DFT results

[r²SCAN+rVV10] AlN(10-10) with one NH2 on each top Al and one H on each top N, with adsorbed CO, coverage 1.08 per nm², intact: minimum non-bonding separation of adsorbate C from surface H = 2.61 Å, largest change in d(C–O) from the free to the adsorbed molecule = 0.002 Å
[r²SCAN+rVV10] CF adsorbate on the (101) surface of α-cristobalite SiO2 bearing 2.4 Me3SiO– and 2.4 OH groups per nm², coverage 0.61 per nm², intact (remark: distant slab atoms move, so it may depend on the cell's size; one of several forms of this termination; at best metastable, as a reacted form is lower in r2SCAN+rVV10): minimum non-bonding separation of adsorbate C from surface H = 2.08 Å, largest change in d(C–F) from the free to the adsorbed molecule = -0.003 Å